Crystal, Symmetry, System, measured, Theory, Remark, Result
rhombohedral K3SbSe3, No. 160, -, -, LDA, doubtful, electron effective mass 1.00 m₀
cubic HfZn, No. 221, -, -, HSE06, -, computed E_gap 0.00 eV
triclinic AsOF, No. 2, at p = 4 GPa, -, rVV10, -, computed direct band gap 3.549 eV
hexagonal Ta4W3, No. 191, -, -, PBEsol, -, "lowest zone-center optical phonon frequency (negative if imaginary) 99.70 cm-1; ρab (phonon-limited, 300 K) 34.36 μΩ-cm; phonon-limited resistivity along the c axis at 300 K 23.60 μΩ-cm; λe-ph 0.555; electronic mean free path at T = 300 K 5.696 nm"
Cs2Li4Br5Cl, I-42m, at 0.5 GPa, -, HSE06, -, a-axis lattice constant 5.963 Å; lattice parameter c 19.38 Å; mass density 3.510 g/cm^3; mean NN distance 2.665 Å; shortest Cs–X distance (X in the first shell) 3.639 Å; d_max from Cs to its first coordination shell 3.687 Å
monoclinic Bi2Si2O7, No. 12, -, -, HSE06, -, volume per atom 13.9 Å³/atom
trigonal Fe7Al2, No. 164, at p = 9 GPa, -, rev-vdW-DF2, -, total magnetic moment per atom 1.54 μB per atom
orthorhombic Ba2Pd3Ga, No. 25, keeping the Ba2Au3Ga lattice, -, r2SCAN, without LO-TO splitting, maximum zone-center phonon frequency (no LO-TO splitting) 170 cm-1
hexagonal molybdenum phosphide, -, -, "a = 3.23, c = 3.2 Å (WC type), density = 7.34 g/cm³", r2SCAN, -, a-axis lattice constant 3.236 Å; lattice parameter c 3.181 Å; mass density 7.304 g/cm^3; mean NN distance 2.454 Å; mean interatomic distance between phosphorus and its 6 nearest neighbouring atoms 2.454 Å
rhombohedral LaAuCuGa, No. 160, keeping the LaNiCuGa lattice, -, vdW-DF2, -, electronic density of states near the Fermi level (within about 0.2 eV) 0.689 states/eV per atom; mean carrier speed at the Fermi energy 3.979 10⁵ m/s
A15 Cr3Ge, -, "biaxially strained by -4.5% in the (111) plane, cell otherwise fixed", "unstrained Cr3Ge (A15, Pm-3n): band gap = 0 eV (a metal, no gap)", HSE06, -, computed E_gap 0.00 eV
orthorhombic PtTe5, No. 65, at p = 4.5 GPa, -, LDA (VWN), -, electronic density of states near the Fermi level (within about 0.2 eV) 0.362 states/eV per atom
ZrNbGa, I4/mmm, -, -, HSE12s, -, volume per atom 18.8 Å³/atom
tetragonal InGaB2N4, No. 121, -, -, r²SCAN+D3(BJ), -, hole effective mass (harmonic mean over directions) 0.486 m₀
monoclinic YAgO2, No. 12, -, -, r²SCAN+D3(BJ)-ATM, -, formation energy -2.50 eV atom⁻¹
tetragonal Ru2CuAl, No. 123, -, -, PBEsol, -, formation energy -0.11 eV atom⁻¹
tetragonal WGe2 (tungsten digermanide), No. 139, +1.5% axial strain in the [100] direction, -, r2SCAN, -, volume per atom 15.2 Å³/atom
tetragonal Cd2SiTe4, No. 121, keeping the Mg2SiTe4 lattice, -, GAM, without LO-TO splitting, maximum zone-center phonon frequency (no LO-TO splitting) 354 cm-1
cubic Fe3ZnC, No. 221, -, -, HSE06, -, electronic density of states near the Fermi level (within about 0.4 eV) 0.432 states/eV per atom; degree of spin polarisation around EF -61.45 %; maximum local spin moment 2.950 μ_B
tetragonal Sc2HfAu, No. 123, -, -, OFR2, -, formation energy -0.38 eV atom⁻¹
orthorhombic MgHg4STe4, No. 44, -2% axial strain in the [001] direction, -, PBEsol+D3, -, volume per atom 31.0 Å³/atom
Rb2NaLiZn2O4, Cm, -, -, r2SCAN, -, "lowest zone-center optical phonon frequency (negative if imaginary) 53.20 cm-1; average high-frequency dielectric constant 3.278; n_avg (long-wavelength limit, mean over directions) 1.810"
hexagonal LiBa2AgAs2, No. 187, -, -, PET-MAD-S 1.6 (machine-learned potential), -, formation energy -1.08 eV atom⁻¹
rhombohedral Ba3Bi2O8, No. 166, -, -, MACE-MPA-0 (machine-learned potential), -, volume per atom 19.5 Å³/atom